monoclinic K4Bi3SbS4Se4 [Cm] by r2SCAN meta-GGA (remark: doubtful) => hole conductivity effective mass (directional harmonic mean) 1.386 mₑ
La4CoTe2 [I4/mmm], (100) surface, 12.1 Å film by DFT (PBEsol) => mean density of states in a window of roughly ±0.2 eV centred on EF 1.073 states/eV per atom
tetragonal ZrIrRhIn intermetallic [I-4m2], Cu-for-Ir substitution, on 1 of 8 sublattice sites by HSE12s => mean density of states in a window of roughly ±0.4 eV centred on EF 0.272 states/eV per atom
NaAlF4 [Cmcm], (110) surface, 7.1 Å film by PET-MAD-S 1.6 (machine-learned potential) => γ_surf 0.6 J/m²
SnSi3C2Ge2 [Pm], Bi substituting for Sn (site 1 of 2), 1 in 4 by HSE06 hybrid DFT => mean density of states in a window of roughly ±0.4 eV centred on EF 0.102 states/eV per atom
LaHf2Ir2 [I4/mmm] by r2SCAN meta-GGA => formation energy -0.9 eV atom⁻¹
rhombohedral indium gallium fluoride (InGaF6) [R-3] by PET-MAD-S 1.6 (machine-learned potential) => C44 53.00 GPa, VRH Poisson's ratio 0.122, speed of sound (longitudinal, polycrystalline) 4.030 km s⁻¹, transverse wave speed cT in a polycrystalline solid 2.643 km s⁻¹, elastic-constant Debye temperature TD 367.9 K
Zr2ZnN [Cmcm], (001) surface, 8.8 Å film by HSE06 hybrid DFT => WF 3.5 eV
cubic francium platinum chloride (Fr2PtCl6) [Fm-3m], Se-for-Cl substitution, on 1 of 24 sublattice sites by r2SCAN meta-GGA => ΔE_sub 2.3 eV
tetragonal Pt2AuPd5 intermetallic [I4/mmm] by EAM (force field) => B0 225 GPa
SrNiSi2 [P21/m] by HSE06 hybrid DFT => theoretical Eg 0.0 eV
orthorhombic Nb2Rh3Ni3 intermetallic [Pmmm], neutral Rh-on-Ni antisite (next to 4 Nb, 2 Ni and 6 Rh), 32 atoms per supercell, pure elements as reference by r²SCAN+rVV10 => E_form -0.2 eV
InSbSSe2, neutral Se vacancy (next to 3 Sb) in a sheet, 35-atom cell, from the pure elements by r²SCAN+D3(BJ) (remark: doubtful: it includes the strain energy of another functional's geometry) => E_form 1.6 eV
rhombohedral Nb7Ir6 intermetallic [R-3m], (10-11) surface, 8.9 Å thin film by PET-OMAD-S (machine-learned potential) => γ_surf 2.7 J/m²
K3Ta2PbO9 [P-3m1] by HISS => mean density of states in a window of roughly ±0.4 eV centred on EF 0.392 states/eV per atom
orthorhombic Ag2HgGeS2Se2 [Fmm2], (110) surface, 14.4 Å thin film by optPBE-vdW => valence band maximum below the vacuum level 6.1 eV
tetragonal tantalum molybdenum nitride (TaMoN) [P4/nmm], Re-for-Ta substitution, on 1 of 8 sublattice sites by DFT (PBEsol) => ΔE_sub 3.3 eV
tetragonal RuNi2Al3 intermetallic [P4/mmm], (101) surface, 11.2 Å thin film by rMS-RPBEl => mean density of states in a window of roughly ±0.2 eV centred on EF 0.529 states/eV per atom
Sn2InSbSe5 [P21], Bi substituting for Sn (2-fold site), 1 in 8 by rVV10 => theoretical largest eigenvalue gap in the neighborhood of the Fermi level 0.601 eV, theoretical energy gap between occupied and unoccupied states 0.000 eV
orthorhombic GaAl2PAs2 [Immm], (001) surface, 22.7 Å thin film by DFT-LDA (remark: doubtful: it includes the strain energy of another functional's geometry) => γ_surf 0.9 J/m²
cubic barium titanium oxide (Ba6TiO8) [Fm-3m] by HSE06 hybrid DFT => theoretical Eg 3.4 eV
tetragonal NiCu4 intermetallic [I4/m], (110) surface, 7.9 Å thin film by DFT (PBEsol) => mean density of states in a window of roughly ±0.2 eV centred on EF 0.500 states/eV per atom
orthorhombic barium strontium iron oxide (BaSrFeO4) [Cmcm], neutral H in an interstitial position, 28-atom host supercell by r2SCAN meta-GGA => maximum change in position of a host atom 0.500 Å
Sc2H2ClBr3 [P3m1], neutral Sc vacancy (site 1 of 2), 32-atom cell by DD-r²SCANH => theoretical largest eigenvalue gap in the neighborhood of the Fermi level 2.432 eV, theoretical energy gap between occupied and unoccupied states 2.432 eV, net spin magnetic moment per cell 1 μ_B, largest atomic spin magnetic moment 0.410 μ_B